Computed values

When SiMe3(NHSiMe3) adsorbed on bare rutile TiO2(110) (coverage 0.87 per nm², intact) is calculated with rev-vdW-DF2//r²SCAN+rVV10 (remark: not checked against measurements; depends on the slab's thickness), the adsorption energy (negative if bound) is -1.09 eV.
We ran r²SCAN+rVV10//rev-vdW-DF2 on Si<sub>2</sub>H<sub>6</sub> on (CH<sub>3</sub>)<sub>3</sub>CN/Mo(321) at a precoverage of 3.0 (CH<sub>3</sub>)<sub>3</sub>CN/nm² (1.67 nm² cell) (remark: the same calculation in rev-vdW-DF2 missed its lab check on clean surfaces; an adsorbed state may be short-lived; only a state on top of the layer, and a chemisorbed one may have been missed; it may split as it lands; the layer has a lower arrangement that the search missed) and found that its adsorption energy (negative if bound) is -0.37 eV.
We ran HSE06-D3//r²SCAN+rVV10 on EtSH adsorbed on fluorinated monoclinic ZrO2(001), with 7.5 bridging F per nm² (coverage 0.93 per nm², intact) (remark: not checked against measurements) and found that its adsorption energy (negative if bound) is -1.21 eV.
We ran optB88-vdW//rev-vdW-DF2 on atomic F adsorbed on Ru/Si-terminated CsCl-type RuSi(110) precovered with 12.3 F per nm² (0.97 nm² cell) (remark: the same calculation in rev-vdW-DF2 missed its lab check on clean surfaces; the surface itself rearranges; the layer rearranges into a lower form than its reference; the layer has a lower arrangement that the search missed; may include a further rebuilding of the surface) and found that its adsorption energy (negative if bound) is -4.27 eV.
We ran optB88-vdW//rev-vdW-DF2 on O2 adsorbed on Si-terminated tetragonal WSi2(112) precovered with 12.9 O per nm² (1.24 nm² cell) (remark: the same calculation in rev-vdW-DF2 missed its lab check on clean surfaces; the surface itself rearranges; the layer rearranges into a higher form than its reference, and a lower one may exist; it may split as it lands; may include a further rebuilding of the surface) and found that its adsorption energy (negative if bound) is -2.81 eV.
We ran r²SCAN+rVV10//rev-vdW-DF2 on atomic I adsorbate on Si-terminated IrSi(011), indexed with b < a < c, with a preadsorbed Ir density of 19.1 per nm² (1.57 nm² cell) (remark: the same calculation in rev-vdW-DF2 missed its lab check on clean surfaces; the surface itself rearranges) and found that its adsorption energy (negative if bound) is -3.24 eV and its change in adsorption energy from the clean surface (positive if weaker) is -0.57 eV.
When Si<sub>2</sub>H<sub>6</sub> adsorbed on the Co/Si-terminated (100) surface of CoSi precovered with 0.6 iPr-dad per nm² (1.56 nm² cell, iPr-dad: 1,4-diisopropyl-1,4-diazabutadiene) is calculated with r²SCAN+rVV10//rev-vdW-DF2 (remark: the same calculation in rev-vdW-DF2 missed its lab check on clean surfaces; it may split as it lands; the slab's lower magnetic state isn't used), the adsorption energy (negative if bound) is -2.73 eV.
We ran r²SCAN+rVV10 on GaMe3 adsorbed on fluorinated hexagonal La2O3(0001), with 15.0 F per nm² (coverage 0.83 per nm², intact) (remark: not checked against measurements; one of several forms of this termination; the surface is metastable, as it has a lower form) and found that its adsorption energy (negative if bound) is -1.03 eV.
When CH<sub>2</sub>CCH<sub>2</sub> adsorbed on the Hf/N-terminated HfN(100) surface is calculated with rev-vdW-DF2 (remark: this method missed its lab check), the adsorption energy (negative if bound) is -1.99 eV and the formation energy (against CH4(g) and H2(g)) is 2.72 eV.
When atomic N adsorbed on GaN(0001), with three Cl for every four top Ga atoms (coverage 0.95 per nm²) is calculated with RPBE-D3//r²SCAN+rVV10 (remark: not checked against measurements; the slab has an unscreened polarization field; at best metastable, as a reacted form is lower in r2SCAN+rVV10; a bond of the surface opens), the adsorption energy (negative if bound) is -1.70 eV and the adsorption energy (against half a free N2 molecule) is 3.36 eV.
We ran rev-vdW-DF2//r²SCAN+rVV10 on Sn(NMe2)4 adsorbed on bare GaAs(110) (coverage 0.74 per nm², intact) (remark: the same calculation in r2SCAN+rVV10 missed its lab check; partly dissociated, with a bond stretched by over 18%) and found that its adsorption energy (negative if bound) is -1.81 eV.
We ran r²SCAN+rVV10//rev-vdW-DF2 on Ni(iPr-dad)2 adsorbed on Ni/Si-terminated NiSi(111) precovered with 3.9 I per nm² (1.54 nm² cell, iPr-dad: 1,4-diisopropyl-1,4-diazabutadiene) (remark: the same calculation in rev-vdW-DF2 missed its lab check on clean surfaces) and found that its adsorption energy (negative if bound) is -1.30 eV.
When CoCp2 adsorbed on bare InP(110) (coverage 0.68 per nm², intact) is calculated with RPBE-D3//r²SCAN+rVV10 (remark: the same calculation in r2SCAN+rVV10 missed its lab check), the adsorption energy (negative if bound) is -0.88 eV.
We ran optB88-vdW//rev-vdW-DF2 on NH<sub>3</sub> on the Al-terminated (100) surface of NiAl (remark: the same calculation in rev-vdW-DF2 missed its lab check) and found that its adsorption energy (negative if bound) is -1.30 eV.
We ran rev-vdW-DF2 on MoF6 adsorbed on Si-terminated tetragonal MoSi2(112) precovered with 7.3 H per nm² (1.24 nm² cell) (remark: this method missed its lab check on clean surfaces; the layer rearranges into a higher form than its reference, and a lower one may exist; a ligand has nearly left the adsorbed molecule) and found that its adsorption energy (negative if bound) is -2.05 eV and its change in adsorption energy from the clean surface (positive if weaker) is 0.42 eV.
When AsH3 adsorbed on bare In0.5Ga0.5As(110) (coverage 0.69 per nm², intact) is calculated with ωB97M-V//r²SCAN+rVV10 (remark: the same calculation in r2SCAN+rVV10 missed its lab check; the alloy is an ordered stand-in), the adsorption energy (negative if bound) is -0.64 eV.
We ran RPBE//rev-vdW-DF2 on CH3 adsorbed on Si-terminated NiSi2(111) precovered with 15.6 Ni per nm² (1.15 nm² cell) (remark: the same calculation in rev-vdW-DF2 missed its lab check on clean surfaces) and found that its adsorption energy (negative if bound) is -1.36 eV and its change in adsorption energy from the clean surface (positive if weaker) is 0.92 eV.
We ran ωB97M-V//r²SCAN+rVV10 on EtSH adsorbed on hydroxylated α-Al2O3(1-102), with 4.1 terminal OH and 4.1 bridging OH per nm² (coverage 0.82 per nm², intact) (remark: not checked against measurements; at best metastable, as a reacted form is lower in r2SCAN+rVV10) and found that its adsorption energy (negative if bound) is -1.07 eV.
When PH<sub>3</sub> on α-cristobalite SiO<sub>2</sub> (101) with 4.9 NH<sub>2</sub> per square nanometre (coverage 0.61 per nm², intact) is calculated with ωB97M-V//r²SCAN+rVV10 (remark: not checked against measurements; the surface is metastable, as it has a lower form), the adsorption energy (negative if bound) is -0.31 eV.
When Sn(NMe2)4 adsorbed on bare wurtzite ZnO(10-10) (coverage 0.75 per nm², intact) is calculated with r²SCAN+rVV10 (remark: not checked against measurements), the adsorption energy (negative if bound) is -3.60 eV.
We ran RPBE-D3//r²SCAN+rVV10 on O2 adsorbed on fluorinated MgO(111), with 13.1 bridging F per nm² (coverage 1.09 per nm², intact) (remark: not checked against measurements) and found that its adsorption energy (negative if bound) is -0.09 eV.
We ran HSE06-D3//r²SCAN+rVV10 on acetylacetone (enol) adsorbed on bare zinc-blende ZnS(110) (coverage 0.82 per nm², intact) (remark: the same calculation in r2SCAN+rVV10 missed its lab check) and found that its adsorption energy (negative if bound) is -1.05 eV.
When CH<sub>4</sub>(ads) on bare β-phase Si<sub>3</sub>N<sub>4</sub>(10-10) (coverage 0.76 per nm², intact) is calculated with ωB97M-V//r²SCAN+rVV10 (remark: not checked against measurements), the adsorption energy (negative if bound) is -0.28 eV.
We ran vdW-DF2 on perfluoro-1,3-butadiene on the bare Al(111) surface (coverage 0.91 per nm², intact) (remark: the same calculation in r2SCAN+rVV10 missed its lab check; at best metastable, as a reacted form is lower in r2SCAN+rVV10) and found that its adsorption energy (negative if bound) is -1.27 eV.
When Al(CH3)ClI adsorbed on Al/Cu-terminated η2-CuAl(001) (axes b < c < a) is calculated with RPBE//rev-vdW-DF2 (remark: the same calculation in rev-vdW-DF2 missed its lab check), the adsorption energy (negative if bound) is -1.27 eV and the formation energy (against Al(s), CH4(g), HCl(g), HI(g) and H2(g)) is -2.59 eV.
When CF<sub>2</sub> adsorbed on bare Si(111), with adatoms and rest atoms (2×2) (coverage 0.65 per nm², intact) is calculated with RPBE-D3//r²SCAN+rVV10 (remark: the same calculation in r2SCAN+rVV10 missed its lab check; the gap nearly closes, so it's sensitive to the cell and method; at best metastable, as a reacted form is lower in r2SCAN+rVV10), the adsorption energy (negative if bound) is -1.48 eV.
We ran ωB97M-V//r²SCAN+rVV10 on ZrCl<sub>4</sub> on clean tetragonal SrTiO<sub>3</sub>(001) with an outermost TiO<sub>2</sub> layer (coverage 0.83 per nm², intact) (remark: not checked against measurements; the real surface's reconstruction is left out) and found that its adsorption energy (negative if bound) is -5.61 eV.
When AlH3(N(CH3)3) adsorbed on Al-terminated Al3Ti(110) precovered with 17.9 Ti per nm² (1.4 nm² cell) is calculated with rev-vdW-DF2 (remark: this method missed its lab check on clean surfaces; the program warned about an electronic state; an adsorbed state may be short-lived; it may split as it lands), the adsorption energy (negative if bound) is -4.32 eV and the change in adsorption energy from the clean surface (positive if weaker) is -2.86 eV.
When CH<sub>4</sub>/diamond(100)-2×1 (bare, symmetric dimers) (coverage 0.99 per nm², intact) is calculated with RPBE-D3//r²SCAN+rVV10 (remark: the same calculation in r2SCAN+rVV10 missed its lab check), the adsorption energy (negative if bound) is -0.11 eV.
We ran r²SCAN+rVV10//rev-vdW-DF2 on AlH(CH3)2 adsorbed on Al-terminated Al3Ta(110) precovered with 8.6 CH3O per nm² (1.4 nm² cell) (remark: the same calculation in rev-vdW-DF2 missed its lab check on clean surfaces; the surface itself rearranges; the layer rearranges into a higher form than its reference, and a lower one may exist; an adsorbed state may be short-lived; the layer has a lower arrangement that the search missed) and found that its adsorption energy (negative if bound) is -0.44 eV.
When Ir(acac)3 adsorbed on Ir(111) precovered with 3.7 NH per nm² (1.61 nm² cell, acac: acetylacetonate) is calculated with RPBE//rev-vdW-DF2 (remark: the same calculation in rev-vdW-DF2 missed its lab check on clean surfaces; the layer has a lower arrangement that the search missed; the search may have missed a lower arrangement of the layer), the adsorption energy (negative if bound) is 2.76 eV and the change in adsorption energy from the clean surface (positive if weaker) is 1.23 eV.
We ran r²SCAN+rVV10//rev-vdW-DF2 on AlH<sub>3</sub> on the Al-terminated (10-11) surface of Ni<sub>2</sub>Al<sub>3</sub> (remark: the same calculation in rev-vdW-DF2 missed its lab check) and found that its adsorption energy (negative if bound) is -2.67 eV and its formation energy (against Al(s) and H2(g)) is -1.12 eV.